r2SCAN+rVV10 with the gap of HSE06, with independent particles predicts that Sr$_{3}$As$_{4}$ (space group No. 43) has a k$_{film}$(365 nm) of 1.38 and a film n at 365 nm of 2.95.
r2SCAN, with independent particles gives Mn$_{2}$Ga$_{5}$ (space group No. 127) a k$_{film}$(365 nm) of 2.86 and a film n at 365 nm of 3.00.
r2SCAN, with independent particles predicts that BaMg$_{5}$Ga$_{3}$ (space group No. 63) has a k$_{film}$(365 nm) of 3.19 and a film n at 365 nm of 1.51.
r2SCAN+rVV10, with independent particles gives Zr$_{2}$PSe$_{2}$ (space group No. 166) a k$_{film}$(365 nm) of 1.78 and a film n at 365 nm of 3.08.
r2SCAN, with independent particles predicts that Hf$_{6}$Co$_{16}$Si$_{7}$ (space group No. 225) has a k$_{film}$(365 nm) of 2.88 and a film n at 365 nm of 2.37.
r2SCAN+U with the gap of HSE06, with independent particles gives triclinic NiV$_{2}$O$_{6}$ a k$_{film}$(365 nm) of 0.04 and a film n at 365 nm of 2.88.
r2SCAN+U with the gap of HSE06, with independent particles gives gamma-CoV2O6 (space group P-1) a k$_{film}$(365 nm) of 0.44 and a film n at 365 nm of 3.09.
r2SCAN+rVV10 with the gap of HSE06, with independent particles predicts that CaV$_{3}$O$_{5}$ (space group No. 63) has a k$_{film}$(365 nm) of 0.50 and a film n at 365 nm of 2.45.
r2SCAN, with independent particles gives La$_{2}$Zn$_{3}$Ge$_{6}$ (space group No. 63) a k$_{film}$(365 nm) of 3.68 and a film n at 365 nm of 2.82.
r2SCAN+rVV10, with independent particles predicts that Sr2N (space group R-3m) has a k$_{film}$(365 nm) of 1.17 and a film n at 365 nm of 1.83.
r2SCAN, with independent particles gives GdBi$_{4}$O$_{8}$ (space group No. 8) a k$_{film}$(365 nm) of 0.39 and a film n at 365 nm of 2.79.
r2SCAN, with independent particles gives Y6Ir2O (space group P21/c) a k$_{film}$(365 nm) of 2.22 and a film n at 365 nm of 2.10.